Simulation summary

Within r²SCAN, TiPt<sub>5</sub>As in P4/mmm is found to have a magnitude of the As quadrupole coupling constant of 15.1 MHz and a highest nuclear quadrupole resonance frequency of arsenic of 7.56 MHz.

Within r²SCAN+rVV10, CsRb<sub>2</sub>Ag<sub>2</sub>Cl<sub>7</sub> in I4/mmm is found to have an average volume per atom of 28 Å3/atom.

ScRhIrIn in F-43m was studied in r²SCAN, where its PDOS(E<sub>F</sub>) of scandium 3d orbitals per eV per atom of Sc equals 0.13, its PDOS(E<sub>F</sub>) of rhodium 4d orbitals per eV per atom of Rh equals 0.31, its PDOS(E<sub>F</sub>) of iridium 5d orbitals per eV per atom of Ir equals 0.17, its PDOS(E<sub>F</sub>) of indium 5s orbitals per eV per atom of In equals 0.006 and its PDOS(E<sub>F</sub>) of indium 5p orbitals per eV per atom of In equals 0.12.

Sr3Pd3Al2 in Pnma was studied in r²SCAN, where its ⟨q<sub>Bader</sub>⟩(Sr) equals 1.32 e, its ⟨q<sub>Bader</sub>⟩(Pd) equals -2.01 e and its ⟨q<sub>Bader</sub>⟩(Al) equals 1.04 e.

Within r²SCAN, SrCoIrP<sub>2</sub> in I-4m2 is found to have a PDOS(E<sub>F</sub>) of strontium 4d orbitals per eV per atom of Sr of 0.40, a PDOS(E<sub>F</sub>) of cobalt 3d orbitals per eV per atom of Co of 0.58, a PDOS(E<sub>F</sub>) of iridium 5d orbitals per eV per atom of Ir of 0.35 and a PDOS(E<sub>F</sub>) of phosphorus 3p orbitals per eV per atom of P of 0.28.

DyRu2P2 (dysprosium ruthenium phosphide) in I4/mmm, tetragonal was studied in r²SCAN (remark: 4f levels left out), where its computed electronic band gap equals 0.0 eV.

Within r²SCAN, RuRh in P-3m1 is found to have a bandwidth of hyperbolic dispersion of 0.00 eV and an interband ε<sub>2</sub> averaged over 800–2500 nm of 77.

CaSc<sub>2</sub>S<sub>3</sub> in P-3m1 was studied in r²SCAN, where its rigidity modulus equals 53.3 GPa, its Young's modulus equals 133 GPa, its Poisson's ratio σ equals 0.25, its density ρ equals 3.26 g/cm^3, its bulk modulus (K) equals 88.3 GPa and its universal anisotropy index A^U equals 1.0.

Within r²SCAN, TiIr<sub>2</sub> in C2/m is found to have a computed E<sub>g</sub> (with SOC) of 0.00 eV.

Mn<sub>16</sub>SiC<sub>4</sub> in C2/m was studied in r²SCAN, where its single-crystal elastic constant C11 equals 174 GPa, its single-crystal elastic constant C12 equals 61.8 GPa, its single-crystal elastic constant C13 equals 66.6 GPa, its single-crystal elastic constant C22 equals 198 GPa, its single-crystal elastic constant C23 equals 41.2 GPa and its single-crystal elastic constant C33 equals 290 GPa.

Within r²SCAN, NiAuSn4 in P21/c is found to have a distance between the nearest nickel and tin atoms of 2.49 Å and a distance between the nearest gold and tin atoms of 2.76 Å.

La2AlCrO6 in C2/m was studied in r²SCAN+U, where its ΔH<sub>f</sub> equals -3.4 eV/atom.

CsSbSe2 in P21/c was studied in r²SCAN+rVV10 shifted to the HSE06 gap, where its n(0) equals 2.61, its ε<sub>inf</sub> equals 6.81, its n(589 nm) equals 3.06, its birefringence in the long-wavelength limit equals 0.475, its refractive-index anisotropy at 589 nm equals 0.824 and its direct absorption onset at α = 1 μm⁻¹ equals 2.23 eV.

Ca<sub>2</sub>Pd<sub>5</sub>Zn<sub>12</sub> in R-3m was studied in r²SCAN, where its ρλ figure of merit along the worst transport axis equals 17.8 ×10⁻¹⁶ Ω m².

Cs<sub>2</sub>HfS<sub>3</sub> in Cmcm was studied in r²SCAN+rVV10, where its electron effective mass m* equals 0.73 mₑ.

Within r²SCAN, GdLu<sub>7</sub>O<sub>12</sub> in I2<sub>1</sub>2<sub>1</sub>2<sub>1</sub> is found to have an average volume per atom of 14 Å3/atom.